Simulation summary

crystal	system	method	remark	energy of the quintet relative to the triplet [kJ/mol]	EBS(MS = 0) − E(S = 1) [kJ/mol]
gaseous TaBr	-	ωB97M-V//PBE0-D3(BJ)	spin-orbit coupling is treated only roughly; a ground state's spin is unsure	17.0	31.6
gaseous TaI	-	r2SCAN-D4//PBE0-D3(BJ)	spin-orbit coupling is treated only roughly; a ground state's spin is unsure	-12.0	22.4
gaseous TaMe	-	ωB97M-V//PBE0-D3(BJ)	-	43.0	32.3
gaseous CrCp2	-	ωB97M-V//PBE0-D3(BJ)	a ground state's spin is unsure	18.0	35.6
gaseous WF2	-	r2SCAN-D4//PBE0-D3(BJ)	spin-orbit coupling is treated only roughly; a ground state's spin is unsure	-11.5	-13.2
gaseous Co(dmae)3	dmae: 2-dimethylaminoethoxo	r2SCAN-D4//PBE0-D3(BJ)	a ground state's spin is unsure	1.7	7.4
gaseous TaF	-	ωB97M-V//PBE0-D3(BJ)	spin-orbit coupling is treated only roughly	60.7	36.0